Calculated properties

1. Mg2CoRh5B2 (P4/mbm), dilute limit of Zr doping: r²SCAN (remark: it replaces Mg; with a chemical potential of -1.59 eV for the replaced atom) enthalpy of solution from the pure element -2.85 eV
2. NbMn2 (P63/mmc), dilute W solute: r²SCAN (remark: it replaces Mn; with a chemical potential of -0.08 eV for the replaced atom) enthalpy of solution from the pure element 0.27 eV
3. CaPdIn2 (Cmcm), dilute limit of Mn doping: r²SCAN (remark: it replaces In; with a chemical potential of -0.55 eV for the replaced atom) enthalpy of solution from the pure element 0.26 eV
4. tetragonal WSi2 (I4/mmm), dilute Fe solute: r²SCAN (remark: it replaces W; with a chemical potential of -0.94 eV for the replaced atom) enthalpy of solution from the pure element 0.35 eV
5. Cu (Fm-3m), dilute La solute: r²SCAN (remark: it replaces Cu) enthalpy of solution from the pure element 2.29 eV, dissolution enthalpy under solute-saturated conditions 3.36 eV, volume difference relative to the pure host 22.0 Å³ per solute atom, strongest impurity–vacancy binding energy (vacancy on a neighbouring site) 1.58 eV
6. HfTe3 (P21/m), dilute In solute: r2SCAN+rVV10 (remark: it replaces Hf; with a chemical potential of -2.89 eV for the replaced atom) enthalpy of solution from the pure element 0.18 eV
7. L12 Cu3Au (Pm-3m), dilute Ta solute: r²SCAN (remark: it replaces Au; with a chemical potential of -0.17 eV for the replaced atom) enthalpy of solution from the pure element 1.26 eV
8. La3In4Ge (I4/mcm), dilute limit of Sn doping: r²SCAN (remark: it replaces Ge; with a chemical potential of -0.89 eV for the replaced atom) enthalpy of solution from the pure element -0.98 eV
9. L12-ordered Mn3Ir, dilute limit of Zn doping: r²SCAN (remark: it replaces Mn; with a chemical potential of -0.23 eV for the replaced atom) enthalpy of solution from the pure element -0.19 eV
10. L10 MnPt, dilute limit of Mo doping: r²SCAN (remark: it replaces Mn; with a chemical potential of -1.23 eV for the replaced atom) enthalpy of solution from the pure element 0.27 eV
11. Y4C5 (Pbam), dilute Cu solute: r²SCAN (remark: it replaces C; with a chemical potential of -0.58 eV for the replaced atom) enthalpy of solution from the pure element 1.59 eV
12. Nb3Si2 (P4/mbm), dilute limit of Ca doping: r²SCAN (remark: it replaces Nb; with a chemical potential of -1.0 eV for the replaced atom) enthalpy of solution from the pure element 0.65 eV
13. Ta3AlC2 (P63/mmc), dilute O solute on C's site: r²SCAN (remark: with a chemical potential of -0.95 eV for the replaced atom) enthalpy of solution from the pure element -2.09 eV
14. Ti3Al (Pmmn), dilute Si solute: r²SCAN (remark: it replaces Al; with a chemical potential of -1.13 eV for the replaced atom) enthalpy of solution from the pure element -1.82 eV
15. rhombohedral Sb (R-3m), dilute Mo solute: r2SCAN+rVV10 (remark: it replaces Sb) enthalpy of solution from the pure element 2.10 eV, dissolution enthalpy under solute-saturated conditions 2.18 eV, volume difference relative to the pure host -18.1 Å³ per solute atom, impurity magnetic moment 2.3 μ_B
16. Co3Ga2Ge (Cmmm), dilute Rh solute: r²SCAN (remark: it replaces Co; with a chemical potential of -0.14 eV for the replaced atom) enthalpy of solution from the pure element -0.96 eV